First-principles data

| Formula | Space group | Method | mh* (harmonic average over directions) [m_e] |
|---|---|---|---|
| monoclinic Se₆Sn₂Te | C2/m | r2SCAN+rVV10 | 0.529 |